r²SCAN + SOC predicts that monoclinic SrSnS2 (Cm) (remark: The undoped crystal's own electrons and holes change the coefficient by 10 μV/K or more up to 10¹⁸ per cm³ at 900 K, and the second set's often at heavier doping and lower temperature too. Those values hang on the gap, and on giving electrons and holes the same relaxation time. r2SCAN usually makes a gap too narrow. HSE06 gives these bands a gap of 0.82 eV) has a thermopower S (undoped, T = 300 K) of 22 μV/K.